Computed values

vdW-DF3-opt2 run on RbCl2 (space group I4/mmm), neutral Ar interstitial, 30-atom cell, Rb-rich finished: energy of formation = 0.08 eV